Calculated properties

formula, case, theory, remark, "d_min(Au–F), q = -2 [Å]", "Au off-site displacement, q = -2 [Å]", "d_min(Au–Al), q = -4 [Å]", "Au off-site displacement, q = -4 [Å]"
rhombohedral AlF3, Au on the Al site (AuAl), DFT-r2SCAN, this charge state isn't settled, 2.04, 1.03, 2.27, 1.49